Simulation summary

| Formula | Symmetry | Theory | Remark | First plasmon energy Ep (best-conducting or mean polarisation) [eV] |
|---|---|---|---|---|
| Bi1 Nb3 | Pm-3n, no. 223 | r²SCAN, for the best-conducting or the mean polarisation | above a zero of ε1 at 0.12 eV that is too damped to count | 19.89 |
| O8 Ta3 V1 | Cm, no. 8 | r²SCAN, for the best-conducting or the mean polarisation | above a zero of ε1 at 1.80 eV that is too damped to count | 2.11 |
| Ca4Au5Ge3 | Pm | r²SCAN, for the best-conducting or the mean polarisation | above a zero of ε1 at 1.59 eV that is too damped to count | 12.57 |
| Sb1 Sc3 Se2 | C2/c, no. 15 | r²SCAN, for the best-conducting or the mean polarisation | above a zero of ε1 at 1.48 eV that is too damped to count | 17.71 |
| Li2 Si2 Sr1 Zn2 | R-3m, no. 166 | r²SCAN, for the best-conducting or the mean polarisation | above a zero of ε1 at 0.55 eV that is too damped to count | 12.65 |
| Bi6 In2 Sr5 | Pbam, no. 55 | r²SCAN+rVV10, for the best-conducting or the mean polarisation | above a zero of ε1 at 0.45 eV that is too damped to count | 11.21 |
| Sc3 Se4 | C2/m, no. 12 | r²SCAN+rVV10, for the best-conducting or the mean polarisation | - | 1.14 |
| Er4 Sb3 Te1 | Pmmm, no. 47 | r²SCAN+D4, for the best-conducting or the mean polarisation | - | 0.96 |
| PdCrO2 | R-3m | r²SCAN, for the best-conducting or the mean polarisation | above a zero of ε1 at 1.65 eV that is too damped to count | 10.41 |
| As1 Ni1 Ta1 | Pnma, no. 62 | r²SCAN, for the best-conducting or the mean polarisation | above a zero of ε1 at 0.22 eV that is too damped to count | 22.20 |
| oxyvanite (trivanadium pentoxide) | - | r²SCAN, for the best-conducting or the mean polarisation | above a zero of ε1 at 0.32 eV that is too damped to count | 2.12 |
| Cr1 Te4 V2 | Cm, no. 8 | r²SCAN+rVV10, for the best-conducting or the mean polarisation | above a zero of ε1 at 0.40 eV that is too damped to count | 17.76 |
| Zr3Ge | P42/n | r²SCAN, for the best-conducting or the mean polarisation | above a zero of ε1 at 2.71 eV that is too damped to count | 17.04 |
| Sb1 Sn4 Te3 | R-3m, no. 166 | r²SCAN, for the best-conducting or the mean polarisation | above a zero of ε1 at 0.71 eV that is too damped to count | 14.73 |
| Ca3 Cu1 N2 O1 | P4/mmm, no. 123 | r²SCAN, for the best-conducting or the mean polarisation | - | 1.32 |
| C1 Se2 Y3 | P-3m1, no. 164 | r²SCAN, for the best-conducting or the mean polarisation | - | 1.40 |